{"formula": "oxygen vacancy in low-density amorphous InGaZnO₄ (5.53 g/cm³)", "case": "32 electron-trapping sites sampled, Fermi level at the CBM", "xc": "DFT-HSE06", "remark": "a learned potential made the glass; not checked against measurements", "share of sites whose stable charge is 0 [%]": 62, "share of sites whose stable charge is +2 [%]": 38}